Simulation summary

formula, space group, case, theory, total magnesium spin population [electrons], total oxygen spin population [electrons], total osmium spin population [electrons]
MgO, Fm-3m, "Os on Mg's site, charge +3, spin 3/2, about Oh symmetry", HSE06, 0.03, 0.90, 2.07